Calculated properties

EuTl₂ [P6₃/mmc, #194] | r²SCAN (remark: without LO-TO splitting) | top optical phonon: 111 cm-1